DFT results

| Crystal | Symmetry | Case | Method | Remark | Result | measured |
|---|---|---|---|---|---|---|
| Fe2Co2PtNi | P6mm | 1 + 1 superlattice | DFT (PBEsol) | - | density 11.57 g/cm³; mean distance to the nearest neighbour 2.366 Å; lattice constant a 4.024 Å; lattice constant c 4.948 Å; mean distance from Co to its 11 nearest neighbours 2.516 Å; mean distance from Fe to its 11 nearest neighbours 2.522 Å | - |
| tetragonal NiZr4 | I4/m | - | DFT (PBEsol) | - | formation energy -0.13 eV per atom | - |
| orthorhombic AlRe2V2W | Imm2 | periodic 1/1 multilayer | DFT (PBEsol) | - | formation energy -0.06 eV per atom | - |
| hexagonal BaHOBr | P6_3mc | - | hybrid DFT (HSE06) | - | electron effective mass 0.37 electron masses | - |
| TiWMn | I4mm | - | DFT (r2SCAN) | - | lattice constant a 2.997 Å; lattice constant c 9.387 Å; density 11.29 g/cm³; mean distance to the nearest neighbour 2.571 Å; mean distance from W to its 14 nearest neighbours 2.815 Å | - |
| monoclinic PbSnO2 | Pm | periodic 1/1 multilayer | TASK | - | electron effective mass 0.35 electron masses | - |
| cubic AlScO3 | Pm-3m | - | DFT (r2SCAN) | - | density 4.232 g/cm³; mean distance to the nearest neighbour 1.955 Å; lattice constant a 3.610 Å; mean distance from Sc to its 12 nearest neighbours 2.553 Å | AlScO3 (perovskite, Pnma): density = 4.28 g/cm³ |
| orthorhombic AlTiZrHfN | Pmma | periodic 2/2 multilayer | hybrid DFT (HSE06) | - | formation energy -1.04 eV per atom | - |
| orthorhombic MoTaS3Se | Pmc2_1 | - | hybrid DFT (HSE06) | doubtful: it includes the strain energy of another functional's geometry | formation energy -0.98 eV per atom | - |
| tetragonal Fe2MnGe | P4/mmm | - | WC | - | volume 11.7 Å³ per atom | - |
| tetragonal TiHfGe | P4/nbm | periodic 2/2 multilayer | DFT (PBEsol) | - | volume 17.4 Å³ per atom | - |
| orthorhombic CuLiBaO2 | Imma | periodic 1/1 multilayer | DFT (r2SCAN) | - | formation energy -1.84 eV per atom | - |